Computed values

TiGeF6 (#146)
functional: DFT (r2SCAN)
elastic shear modulus: 8 GPa
modulus of elasticity in tension: 20 GPa

Sr3Ge2Sb4 (P21/c)
functional: DFT (r2SCAN)
elastic shear modulus: 24 GPa
modulus of elasticity in tension: 58 GPa

Ag2GeTeS2 (#44)
functional: r2SCAN+rVV10
elastic shear modulus: 12 GPa
modulus of elasticity in tension: 35 GPa

C4H4I2 (#2)
functional: r2SCAN+rVV10
elastic shear modulus: 5 GPa
modulus of elasticity in tension: 13 GPa

beta-vanadia
functional: r2SCAN+U+rVV10
elastic shear modulus: 48 GPa
modulus of elasticity in tension: 116 GPa

ZrTi2Ru3 (#65)
functional: DFT (r2SCAN)
elastic shear modulus: 105 GPa
modulus of elasticity in tension: 270 GPa

LaBi3O6 (Ia-3)
functional: DFT (r2SCAN)
elastic shear modulus: 20 GPa
modulus of elasticity in tension: 58 GPa

NaCaSb (#216)
functional: r2SCAN+rVV10
elastic shear modulus: 19 GPa
modulus of elasticity in tension: 47 GPa

MnFe6Al (Cmmm)
functional: DFT (r2SCAN)
elastic shear modulus: 72 GPa
modulus of elasticity in tension: 188 GPa

CaNdAlO4 (#107)
functional: DFT (r2SCAN)
elastic shear modulus: 103 GPa
modulus of elasticity in tension: 258 GPa

SrThW4Si4C2 (#123)
functional: DFT (r2SCAN)
elastic shear modulus: 115 GPa
modulus of elasticity in tension: 284 GPa

ZrNi4Ag (#216)
functional: DFT (r2SCAN)
elastic shear modulus: 91 GPa
modulus of elasticity in tension: 235 GPa

K2Pt2In (#164)
functional: r2SCAN+rVV10
elastic shear modulus: 8 GPa
modulus of elasticity in tension: 22 GPa

Co2Pt9 (#139)
functional: DFT (r2SCAN)
elastic shear modulus: 78 GPa
modulus of elasticity in tension: 213 GPa

PtCu3 (#214)
functional: DFT (r2SCAN)
elastic shear modulus: 52 GPa
modulus of elasticity in tension: 142 GPa

Ta16S31 (#160)
functional: DFT (r2SCAN)
elastic shear modulus: 22 GPa
modulus of elasticity in tension: 56 GPa

In3SbAsP (#8)
functional: r2SCAN+rVV10
elastic shear modulus: 28 GPa
modulus of elasticity in tension: 72 GPa

Ti5Ta3Al2B4C4 (#194)
functional: DFT (r2SCAN)
elastic shear modulus: 174 GPa
modulus of elasticity in tension: 415 GPa

ZrTa5C5 (C2/m)
functional: DFT (r2SCAN)
elastic shear modulus: 179 GPa
modulus of elasticity in tension: 445 GPa

HgZnSi2As4 (#82)
functional: DFT (r2SCAN)
elastic shear modulus: 41 GPa
modulus of elasticity in tension: 104 GPa

AcNi5 (#191)
functional: DFT (r2SCAN)
elastic shear modulus: 55 GPa
modulus of elasticity in tension: 145 GPa

Zn3Al2GeSe8 (#81)
functional: r2SCAN+rVV10
elastic shear modulus: 28 GPa
modulus of elasticity in tension: 69 GPa

NaHf4Cu2Si4As2Te2Cl (I4/mmm)
functional: r2SCAN+rVV10
elastic shear modulus: 34 GPa
modulus of elasticity in tension: 85 GPa

KCoGa2 (Cmme)
functional: DFT (r2SCAN)
elastic shear modulus: 10 GPa
modulus of elasticity in tension: 26 GPa

CsAgZrSeS2 (#11)
functional: DFT (r2SCAN)
elastic shear modulus: 19 GPa
modulus of elasticity in tension: 49 GPa

SiAs2O7 (P21)
functional: DFT (r2SCAN)
elastic shear modulus: 44 GPa
modulus of elasticity in tension: 113 GPa

LiFe5O8 (lithium ferrite) (#212)
functional: r2SCAN+U
elastic shear modulus: 75 GPa
modulus of elasticity in tension: 196 GPa

InGa3Se5 (#156)
functional: r2SCAN+rVV10
elastic shear modulus: 19 GPa
modulus of elasticity in tension: 48 GPa

Y3BiO6 (R-3)
functional: DFT (r2SCAN)
elastic shear modulus: 56 GPa
modulus of elasticity in tension: 148 GPa

PbGeO4 (#88)
functional: DFT (r2SCAN)
elastic shear modulus: 48 GPa
modulus of elasticity in tension: 132 GPa

CrTi2O6 (#141)
functional: DFT (r2SCAN)
elastic shear modulus: 56 GPa
modulus of elasticity in tension: 155 GPa

BaY2Sn2Se (#59)
functional: r2SCAN+rVV10
elastic shear modulus: 32 GPa
modulus of elasticity in tension: 81 GPa